According to PBE0-D3(BJ)//ωB97X-D3(BJ), CF2Cl⁻ formation by electron attachment to gas-phase CF2ClI with loss of a neutral iodine atom (remark: not checked against measurements) has a thermochemical threshold at 0 K of 0.20 eV.

According to PBE0-D3(BJ)//ωB97X-D3(BJ), the gas-phase ion-pair formation e⁻ + GaCl2(NEtMe) → GaCl(NEtMe)⁺ + Cl⁻ + e⁻ (remark: not checked against measurements) has a thermochemical threshold at 0 K of 7.69 eV.

According to B2GP-PLYP-D3(BJ)//ωB97X-D3(BJ), the gas-phase ion-pair formation e⁻ + Ir(O2CH)2 → Ir(O2CH)⁺ + O2CH⁻ + e⁻ (remark: not checked against measurements) has a thermochemical threshold at 0 K of 9.67 eV.

At the B2GP-PLYP-D3(BJ)//ωB97X-D3(BJ) level, the gas-phase dissociative electron attachment e⁻ + SnMe3F → SnMe3⁻ + F (remark: not checked against measurements) shows a thermochemical threshold at 0 K of 3.74 eV.

According to CCSD(T)//ωB97X-D3(BJ), the gas-phase dissociative electron attachment e⁻ + SiI(OMe) → SiI + OCH3⁻ (remark: not checked against measurements) has a thermochemical threshold at 0 K of 3.13 eV.

At the ωB97M-V//ωB97X-D3(BJ) level, dissociative electron attachment to gas-phase SnO(OH)2 forming OH⁻ and SnO(OH) (remark: not checked against measurements) shows a thermochemical threshold at 0 K of 1.13 eV.

At the ωB97M-V//ωB97X-D3(BJ) level, the gas-phase dissociative ionization e⁻ + BeO → Be + O⁺ + 2 e⁻ (remark: not checked against measurements) shows a thermochemical threshold at 0 K of 18.26 eV.

At the ωB97M-V//ωB97X-D3(BJ) level, the gas-phase dissociative electron attachment e⁻ + NHEt → MeCH=NH + H⁻ (parent molecule: ethylaminyl radical) (remark: not checked against measurements) shows a thermochemical threshold at 0 K of 0.35 eV.